[RPBE on rescaled r2SCAN geometries] CoSi2 (cobalt disilicide) (space group #225), (111) cleavage through a layer of interstitial C, fluorite-type structure, 2.05 C per nm² or 1 per 4 primitive cells of the plane, neutral cell, cut between atomic planes 1.53 Å apart, with Si outermost on both sides (remark: not checked against measurements): W_sep(with C) − W_sep(pure) per C atom for rigid cleavage = -0.35 eV, rigid-block cohesive strength estimated at the separation of maximum traction in r2SCAN = 24.7 GPa, relative change in cohesive strength vs. the pure crystal (estimated at the r2SCAN peak-stress separation) = -1.9 %